* α-cristobalite SiO2(101) with 4.9 single silanols per nm², C atom (bonded to 3 H and C; one of 8 alike) of intact adsorbed Hf(OiPr)4, coverage 0.61 per nm²: r²SCAN+rVV10 (remark: at best metastable, as a reacted form is lower) bond length C-H 1.09 Å, bond length C-C 1.52 Å, height above the adsorbate-free surface's top heavy atom 3.8 Å
* AlN(10-10) surface with each top-layer Al capped by one NH2 and each top-layer N by one H, band of the C-H stretch of CH2 bonded to C and N (the 3rd highest in wavenumber of 3 such; 4 modes per cell) at the reacting site after the step N-H* + Hf(NEtMe)4 → N-Hf(NEtMe)3* + HNEtMe, in-plane cell area of 0.9 nm²: rev-vdW-DF2 (remark: the product may have lower forms) mean length of the stretching bonds 1.116 Å
* the gas-phase dissociation Hf(NMe2)2(OH)⁻ → Hf(NMe2)2 + OH⁻: ωB97M-V//ωB97X-D3(BJ) (remark: not checked against measurements) dissociation energy at 0 K 3.91 eV
* gallium monoarsenide, vacant Ga site, charge -1, spin 1, about C3v symmetry, nucleus: Ga with 4 As at 2.43 to 2.48 Å, 4.58 Å from the atom with the most spin, mean of 3 alike: r²SCAN on HSE06 geometries (remark: probably depends on the cell's size) net spin on the atom (in its Voronoi cell) 0.007 electrons